compound & space group & system & functional & remark & result \\
\hline
CrAl & - & film, in (110) orientation,, ca. 11 Å thick & DFT (LDA) & doubtful & work function 4.15 eV \\
SrPtO$_{3}$ & Cmcm, #63 & - & MACE-MPA-0 (machine-learned potential) & - & bulk modulus 129 GPa \\
Pb8SSe7 & Pmmm & neutral S-on-Se antisite (site 2 of 4), 32-atom cell & DFT-r2SCAN & - & mean outward shift of the defect site's first shell of neighbours -0.051 Å; largest shift of a host atom 0.067 Å \\
CoAs$_{2}$O$_{6}$ & P$\bar{3}$1m, #162 & (11$\bar{2}$0) slab, d$_{slab}$ = 9.6 Å & DFT-HSE06 & not the ground state & ionization energy 8.41 eV \\
Sc4PdIn3 & - & (110) film, about 9 Å thick (on the ordered crystal's own axes), with Tl for the outermost In & HSE12s & - & work function 3.74 eV \\
Sc$_{3}$RuAl$_{2}$ & P4/mmm, #123 & point defect $\mathrm{Sc_{Ru}}^{0}$, supercell size: 24 atoms, reference: pure elements & r2SCAN+SOC & - & formation energy 2.42 eV \\
Cu2P & Fm-3m & (111) surface, 15.6 Å film & DFT-r2SCAN & - & density of states within about 0.2 eV of the Fermi level 0.431 states/eV per atom \\
InAl$_{2}$P$_{2}$Sb & I$\bar{4}$m2, #119 & (1 0 0) slab, d$_{slab}$ = 8.2 Å & sX-LDA & - & ionization energy 5.33 eV \\
NbWB & Cmcm & (100) surface, 8.1 Å film & DFT-HSE06 & - & density of states within about 0.2 eV of the Fermi level 0.525 states/eV per atom \\
W3Mo3RuIr & R3 & neutral Ru-on-Ir antisite, 32-atom cell & DFT-HSE06 & - & density of states within about 0.4 eV of the Fermi level 0.777 states/eV per atom \\
LaYbSe$_{3}$ & Cmcm, #63 & - & DFT-PBEsol & - & hole mass (harmonic mean over directions) 0.432 m_e; shear modulus (Hill average) 32.46 GPa; Young's modulus (Hill average) 84.30 GPa; Poisson's ratio (Hill average) 0.298; longitudinal speed of sound in a polycrystal 4.005 km/s; transverse speed of sound in a polycrystal 2.146 km/s \\
ordered In$_{0.6}$Ga$_{0.4}$P & Imm2, #44 & point defect $\mathrm{Ga_{P}}^{0}$ (site 1 of 3), supercell size: 30 atoms, reference: pure elements & DFT-r2SCAN & - & formation energy 2.57 eV \\
Pd20Te7 & R-3 & Sn substituting for Pd (site 1 of 4), 1 in 20 & DFT-r2SCAN & - & lattice constant a 12.14 Å; lattice constant c 11.28 Å; mean distance from the doped site to its 10 nearest neighbours 2.850 Å; change in volume per atom 3.230 % \\
Ni$_{4}$Co$_{8}$Pd$_{3}$Pt & P3m1, #156 & - & DFT-HSE06 & doubtful & energy of mixing from NiCo2Pd and NiCo2Pt in the P3m1 structure -46.7 meV/atom \\
InAl$_{5}$Sb$_{6}$ & P3m1, #156 & point defect $\mathrm{Pb_{In}}$, 1 of 4 replaced & PBEsol+D3(BJ) & doubtful: the moment doesn't fit the electron count, so bands are partly filled on this k-mesh & net spin moment of the cell 0.558 μB; largest spin moment on one atom 0.059 μB \\
Zr$_{2}$Ta$_{2}$WC$_{5}$ & C2/m, #12 & point defect $\mathrm{H_{i}}^{0}$, calculated in a cell of 30 atoms & DFT-HSE06 & - & density of states within about 0.4 eV of the Fermi level 0.209 states/eV per atom \\